We ran HSE06 on substitutional Ca on the Zr site in baddeleyite (zirconia) (charge -1, spin 1/2, about C1 symmetry, nucleus: Zr with 7 O at 2.03 to 2.31 Å, 4.55 Å from the atom with the most spin) (remark: this charge is never the stable one; the isotropic part is numerically unsure by about 3 MHz; the isotropic part lacks core polarization) and found that its a_iso(⁹¹Zr) is -0.59 MHz. We ran DD-PBE0 on HSE06 geometries on substitutional Ta on the Hf site paired with substitutional Al on the Hf site in ordered Hf0.5Zr0.5O2 (space group Pc) (polar orthorhombic phase, Hf and Zr in alternate (001) planes, charge -1, spin 1/2, about C1 symmetry, nucleus: Zr with 7 O at 2.02 to 2.31 Å, 3.43 Å from the atom with the most spin) (remark: hardly checked against measurements for such a metal; the isotropic part is numerically unsure by about 3 MHz; the isotropic part lacks core polarization) and found that its a_iso(⁹¹Zr) is -6.32 MHz.